According to r2SCAN-D4/SMD//B3LYP-D4, Zr-O bond breaking by H3PO4(aq) in ZrO2 modeled as a Zr(OH)2F-OZr(OH)3 cluster (3 further explicit waters, etchant at 1 mol/L, a path on which the metal first binds the new group) (remark: this method missed its lab check; the metal has fewer neighbors than in many solids, so may react far more easily than its film; the metal may hold too few waters; ωB97M-V's barriers on metals are below measured ones; forms with a further bridge, which can be much lower, were left out) has a largest free energy barrier at 25 °C measured from the reactants or any preceding on- or off-pathway minimum of 43.3 kJ/mol and a log₁₀(k_TST/s⁻¹) per bond (25 °C, [etchant] = 1 M) of 5.2.
At the DD-RSH-CAM level, Re_{Al} in cubic Al8SbAs7 in F-43m, no. 216 (an ordered alloy, on the 16e site with 3 As + 1 Sb neighbours at a mean 2.49 Å) shows a dNN(Re–As) at q = +2 of 2.41 Å, an off-centre displacement of the Re atom at charge +2 of 0.09 Å, a dNN(Re–As) at q = +1 of 2.41 Å, an off-centre displacement of the Re atom at charge +1 of 0.06 Å, a dNN(Re–As) at q = 0 of 2.41 Å and an off-centre displacement of the Re atom at charge 0 of 0.03 Å.
According to RPBE//rev-vdW-DF2, dissociation of adsorbed O2 into 2 adsorbed O on Ru(10-15) precovered with 1.2 2,3-dimethylbutadiene per nm² (1.69 nm² cell, dmbd: 2,3-dimethylbutadiene) (remark: the clean surface's value is doubtful; the clean surface's cell may differ in width) has a coverage-induced shift of the transition-state energy from its clean-surface value, both relative to the gas phase of -0.02 eV.
At the ωB97M-V//r2SCAN+rVV10 level, the reaction O-Si(SiCl3)Cl2* + H2O → O-Si(SiCl3)Cl(OH)* + HCl (co-reactant's ligand exchange; following O-H* + Si2Cl6 → O-Si(SiCl3)Cl2* + HCl; the grafted Si is bonded to one O of the surface; SiCl3 = trichlorosilyl) on amorphous InGaZnO4 with 6.9 OH/nm² (1.16 nm² cell) (remark: r2SCAN+rVV10 missed its lab check on barriers; one patch of a glass that a learned potential made) shows a reaction barrier, largest energy increase from a minimum to a saddle of 0.88 eV and a ΔE‡ measured from the infinitely separated reactants of 0.02 eV.
At the RPBE//rev-vdW-DF2 level, Al(CH3)2Cl* on Al/Ni-terminated NiAl(110) precovered with 3.2 CH2CHCH2/nm² (0.94 nm² cell) (remark: the same calculation in rev-vdW-DF2 missed its lab check on clean surfaces) shows an adsorbate binding energy (negative = attractive) of 0.52 eV and a coverage-induced change in adsorption energy from the clean surface (positive if weaker) of 0.77 eV.
According to LAK on r2SCAN geometries, InGaZnO4 (R3m) with Si on 4% of the Ga sites (4.9×10²⁰ cm⁻³) (crystal with Ga and Zn in separate layers, periodic array of neutral dopants, at the undoped r2SCAN lattice, no spin-orbit coupling) (remark: not checked against measurements) has a ratio of free-electron concentration to dopant concentration of 1.
According to ωB97M-V/SMD//B3LYP-D4, H3PO4-assisted hydrolysis of the Si–O bond in SiF3-OGa(OH)2(H2O) (gallium silicate cluster model) in aqueous solution (3 further explicit waters, etchant at 1 mol/L, associative path) (remark: this method missed its lab check; includes the metal's uptake of water; the metal may hold too few waters; forms with a further bridge, which can be much lower, were left out) has an E_elec(RC) rel. to isolated reactants of -103.0 kJ/mol, an electronic energy of the Si–O bond-forming first transition state with respect to the separated reactants of -73.2 kJ/mol, an electronic energy of intermediate 1 (adduct) referenced to the infinitely separated reactants of -94.0 kJ/mol, an electronic energy ΔE of the second TS (transfer of 2 H) measured from the separated reactants of -68.8 kJ/mol, an electronic energy of the second reaction intermediate (adduct) measured from the reactants at infinite separation of -92.1 kJ/mol and an electronic energy of the product complex relative to the isolated reactants of -123.3 kJ/mol.
According to r2SCAN+rVV10, the reaction HBr(g) → HBr(surface, split or whole) on β-Si3N4(10-10) slab with 2.3 HBr adsorbed per nm² of its initially bare face (1.32 nm² cell) (remark: not checked against measurements; a rebuilt layer, which a real surface needn't reach) has a mean differential reaction energy over the range from zero to this coverage of -4.36 eV and an avg. reaction energy, initial coverage 1.5 nm⁻², final coverage as stated of -4.44 eV.
At the r2SCAN ΔSCF level, the As_{Ga}-C_{As} associate in GaAs (charge +1, atom: As with 1 C at 2.01 Å and 3 As at 2.53 Å, part of the defect) (remark: such values missed their lab check; one k-point can split like atoms by about 0.3 eV; less sure, as charge may have moved towards the hole) shows a binding-energy shift of the As 3d photoemission peak from its position in the defect-free material of 2.23 eV and a final-state relaxation contribution to the As 3d BE shift from the perfect-lattice value of -0.22 eV.
According to r2SCAN+rVV10, the band of the O-H stretch of OH bonded to Hf (the highest in wavenumber of 3 such; one mode per cell) at the reacting site before the step Hf-O-H* + SiH(NMe2)3 → Hf-O-SiH(NMe2)2* + HNMe2 (earlier: HfCl4 binds at O-H and loses Cl as HCl, then H2O replaces the grafted group's Cl with OH, releasing HCl (three times)) on α-cristobalite SiO2(101) with 4.9 single silanols per nm² (1.6 nm² cell) (remark: such values missed their lab check in r2SCAN+rVV10) has a harmonic frequency of 3928 cm^-1, a Morse estimate of the anharmonic vibrational wave number of 3743 cm^-1 and a harmonic wavenumber with deuterium substituted for hydrogen of 2864 cm^-1.
At the r2SCAN+rVV10//rev-vdW-DF2 level, the reaction Br2* → 2 Br* on Mo/Si-terminated tetragonal MoSi2(110) (remark: the same calculation in rev-vdW-DF2 missed its lab check; no saddle, as the path falls straight to the products; a reactant or product has no intact minimum) shows an energy of the highest point on the proposed path relative to the gas-phase reactant of -1.71 eV.
At the r2SCAN+rVV10 level, a gain peak (mostly the antisymmetric deformation of CH3 bonded to Si) in the infrared difference spectrum (after less before, reacting groups only, field normal to the surface, 20 cm-1 line width) of the step SiMe3Cl → SiMe3* + Cl* on bare Si(100), with buckled dimers (p(2×2)) (1.2 nm² cell) (remark: not checked against measurements; the product may have lower forms) shows a gain in integrated IR intensity per cell, taken as that of one line of matching height of 2.9 km/mol.
According to LAK on r2SCAN geometries, an O atom (bonded to 1 In and 2 Zn; to 1 In and 3 Zn without the defect; 2.59 Å from the defect) at an O vacancy holding two H (charge 0; as one H on metal and a hydroxyl; the missing O was bonded to 2 In and 1 Ga; nearest metals Ga at 1.9 Å, In at 2.3 Å, In at 2.5 Å, Zn at 3.2 Å and Zn at 3.8 Å) in amorphous InGaZnO_x (In/Ga/Zn molar ratio 5/1/6) (remark: such values missed their lab check; a learned potential made the glass; it may ionize in a larger cell; the sign means little, as η is near 1) has a ¹⁷O quadrupolar coupling constant C_Q of -3.72 MHz.
At the r2SCAN+rVV10 level, a shorted capacitor of polar (Pca21) HfO2 (111) between Cr(111) electrodes (6 cation planes thick, bcc Cr strained to fit the film, abrupt single-domain model, polarization counted from cubic fluorite) (remark: not checked against measurements; the electrode is strained by up to 5.6%; sensitive to spin) shows an out-of-plane electric field in the film (negative when opposite to the polarization) of 3.2 MV/cm.
According to optB88-vdW//rev-vdW-DF2, dissociation of adsorbed SiIN(CH3)2 into SiN(CH3)2* and I* on Si-terminated Mo5Si3(110) (remark: the same calculation in rev-vdW-DF2 missed its lab check) has an ETS − EIS, with the adsorbed reactant as initial state of 0.18 eV.
At the ωB97M-V//ωB97X-D3(BJ) level, the gas-phase reaction CoCp(CO) + Si(OOH)(OSiH3)3 → CoH(OOSi(OSiH3)3)Cp(CO) (second reactant: a molecular model of a hydroperoxide; surface modeled: silica) (remark: not checked against measurements) shows a H(products) − H(reactants) at 298 K of -14.8 kJ/mol, a Gibbs free energy change for the reaction at 100 °C and 1 bar of 73.5 kJ/mol, a Gibbs free energy change for the reaction at 200 °C and 1 bar of 97.6 kJ/mol, a Gibbs free energy change for the reaction at 300 °C and 1 bar of 121.7 kJ/mol and a Gibbs free energy change for the reaction at 400 °C and 1 bar of 145.6 kJ/mol.
According to BEEF-vdW on rev-vdW-DF2 geometries, an ordered monolayer of the alcohol C4H10O (R-OH → RO* + H*, R = butyl, H* on a surface anion) on pristine AlN(10-10) (2.59 molecules per nm², 2 per cell) (remark: this kind of calculation missed its lab check; such changes were mostly too negative) has a Φ_coated − Φ_uncoated (step in E_vac at zero band bending) of -1.04 eV.
According to HSE06 on r2SCAN geometries, a Zn atom (bonded to 3 O and 1 H; to 4 O without the defect; 1.82 Å from the defect) at an O vacancy with one H 2.2 Å away (charge -1; as H on metal; the missing O was bonded to 3 Ga; the metals nearest to the vacant site are Ga at 1.6 Å, Ga at 1.6 Å, Ga at 2.5 Å, Ga at 3.2 Å and Ga at 3.3 Å) in amorphous InGaZnO_x (In/Ga/Zn molar ratio 1/3/2) (remark: such values missed their lab check; a learned potential made the glass; metals trap two of the electrons, and in HSE06 such forms are almost never as stable as charge +1) has a ⁶⁷Zn NQCC (C_Q) of 28.4 MHz.
According to r2SCAN, an O atom (neighbours Zn at 1.98 Å (which has 2 O), Zn at 2.04 Å (4 O), Zn at 2.16 Å (4 O), In at 2.22 Å (5 O), Zn at 2.28 Å (4 O); 3.1 Å from the defect) at an O vacancy holding one H (charge 0; as H on metal; the missing O was bonded to 1 In and 3 Zn; nearest metals Zn at 1.7 Å, Zn at 2.0 Å, Zn at 2.2 Å, In at 2.7 Å and Zn at 3.2 Å) in amorphous In-Zn oxide (In:Zn = 1:5) (remark: a learned potential made the glass) has a l = 0 component of the spin population in the atom's PAW augmentation sphere of 0.006 electrons and a np↑ − np↓ within the atomic PAW sphere of 0.056 electrons.
At the rev-vdW-DF2 level, an ordered monolayer of the sulfonic acid C12H26O3S (R-SO3H → RSO3* + H*, R = dodecyl, H* on a surface anion) on clean β-Ga2O3 (010) surface (1.46 molecules per nm², 1 per cell) (remark: this kind of calculation missed its lab check; such tilts were far too large) shows a chain tilt angle from the surface normal of 75 degrees.
At the PBEsol level, a lone Ti atom adsorbed on Ag(111) with both in-plane lattice constants expanded by 1.5% (remark: the same calculation in r2SCAN+rVV10 missed its lab check on metal adatoms) shows an adatom binding energy relative to the free atom (negative = bound) of -3.065 eV.
According to r2SCAN, near-interface V_O, monoclinic HfO2(001) on amorphous SiO2 (1.5 Å into the monoclinic HfO2 from interface 1) (remark: one site in one model; the defect moves or rebonds away from this site; its rebonding leaves an atom further out short of a bond; the same calculation in HSE06 missed its lab check) has a thermodynamic transition level ε(+2/0) referenced to the valence band maximum of monoclinic HfO2 of 3.21 eV.
According to PBEsol on HSE06 geometries, the Ge_{La}-N_{O} associate in hexagonal La2O3 in P-3m1, no. 164 (charge +3, spin 1/2, on the O site with 4 La at a mean 2.39 Å, about C1 symmetry, nucleus: La with 7 O at 2.32 to 2.85 Å and 1 N at 2.86 Å, 2.86 Å from the atom with the most spin) (remark: the isotropic part lacks core polarization) has an isotropic part of the ¹³⁹La hyperfine tensor of -11.4 MHz and an axial component T of the ¹³⁹La A-tensor (A∥ = a_iso + 2T) of 2.90 MHz.
According to r2SCAN, an O atom (neighbours Ga at 1.91 Å (which has 4 O), Ga at 1.92 Å (4 O), In at 2.26 Å (5 O); 1.64 Å from the defect) at an O vacancy (charge +2; the missing O was bonded to 3 Ga; nearest metals Ga at 1.9 Å, Ga at 2.1 Å, Ga at 2.4 Å, Ga at 3.1 Å and In at 3.3 Å) in non-crystalline In-Ga oxide of metal composition In:Ga = 1:2 (remark: such values missed their lab check; a learned potential made the glass; the sign means little, as η is near 1) has a ¹⁷O quadrupolar coupling constant C_Q of 4.70 MHz and a ηQ of 0.93.